DFT results

HSE06 predicts that Cu at an interstitial site in galena (PbS) (Fm-3m) (with the pure elements as reservoirs) (remark: a lower state may be missing; not checked against measurements) has an energy of defect formation with the Fermi level at the gap centre of 0.80 eV, an energetically most favorable charge state, Fermi level halfway between VBM and CBM of 1 e and a charge-state +1 formation energy (E_F at the VB maximum) of 0.39 eV.

rev-vdW-DF2 with HSE06 band edges predicts that Zr substituting for Al in ordered Ga₀.₅Al₀.₅Sb (P-4m2) (an ordered alloy, with the pure elements as reservoirs) (remark: not checked against measurements) has an energy of defect formation with the Fermi level at the gap centre of 1.38 eV and an energetically most favorable charge state, Fermi level halfway between VBM and CBM of 1 e.

rev-vdW-DF2 with HSE06 band edges predicts that Ca substituting for Sr in cubic O₃SrTi (Pm-3m) (with the pure elements as reservoirs) (remark: not checked against measurements) has an energy of defect formation with the Fermi level at the gap centre of 0.24 eV and an energetically most favorable charge state, Fermi level halfway between VBM and CBM of 0.00 e.

rev-vdW-DF2 with HSE06 band edges gives Ag at an interstitial site in O₄SiZr (I4₁/amd) (with the pure elements as reservoirs) (remark: a lower state may be missing; not checked against measurements) an energy of defect formation with the Fermi level at the gap centre of 4.84 eV and an energetically most favorable charge state, Fermi level halfway between VBM and CBM of 1 e.